First-principles data

A Ga atom (bonded to 4 O at 1.80 to 1.88 Å) (the lower in coupling of 2 such) in a-InGaZnO (In:Ga:Zn = 2:2:1) (sample 6, generated by quenching, no defect introduced) was studied in DFT (r2SCAN) (remark: such values missed their lab check; a learned potential made the glass), where its quadrupole coupling C_Q of ⁷¹Ga equals 15.0 MHz and its field-gradient asymmetry η equals 0.67.